Calculated properties

[HSE06 hybrid DFT] SrCa3Sb4N4 in Cm: CaSbN–SrSbN mixing energy (P21/m endmembers as reference) = 10.09 meV atom⁻¹
[optB86b-vdW] SrCaSb2N2 in Pm, no. 6 (remark: doubtful: it includes the strain energy of another functional's geometry): CaSbN–SrSbN mixing energy (P21/m endmembers as reference) = 23.31 meV atom⁻¹